DFT results

Al on Si's site near the interface of nitrided SiO2 on the polar faces of 4H-SiC (0.5 Å into the 4H-SiC from interface 1, the Si face, (0001), of 4H-SiC against nitrided SiO2) was studied in TASK (remark: one site in one model; one charge is only metastable; the same calculation in HSE06 missed its lab check), where its 0/-1 CTL referenced to the 4H-SiC VBM equals -0.02 eV.